Calculated properties

IrGe (Pnma), under an applied pressure of 6 GPa
functional: r2SCAN
longest Ge–neighbour distance in the first coordination sphere: 2.567 Å
(V − V$_0$)/V$_0$: -3.268 %

ZrSi3 (Pm-3m)
functional: GAM
E$_f$: -0.69 eV/atom